Calculated properties

At the r2SCAN meta-GGA level, a Zn atom (bonded to 5 O; 2.88 Å from the defect) at interstitial H (charge -1; as a hydroxyl; nearest metals Zn at 2.4 Å, Zn at 2.4 Å, Zn at 2.4 Å, Zn at 2.9 Å and Zn at 3.0 Å) in non-crystalline InGaZnO₄ (remark: such values missed their lab check; a learned potential made the glass; metals trap two of the electrons, and in HSE06 such forms are almost never as stable as charge +1; includes a lasting rearrangement of the glass) shows a ⁶⁷Zn quadrupolar coupling constant C_Q of -16.5 MHz and an electric field gradient asymmetry parameter of 0.15.